Ti<sub>3</sub>Ta<sub>2</sub>Cu<sub>5</sub> (P3m1, trigonal) by EAM (force field) → volume 15 Å³/atom
MoRu (P-6m2, hexagonal), at 2.5 gigapascals by PBEsol → volume 14 Å³/atom
Tl<sub>4</sub>Ga<sub>4</sub>S<sub>3</sub>Se<sub>5</sub> (P3m1, trigonal), (0001)-plane biaxial strain: +1% by PET-MAD-S 1.6+D3(BJ) (machine-learned potential) → volume 27 Å³/atom
PbSrHfTiO<sub>6</sub> (F-43m, cubic) by PBEsol+U → volume 13 Å³/atom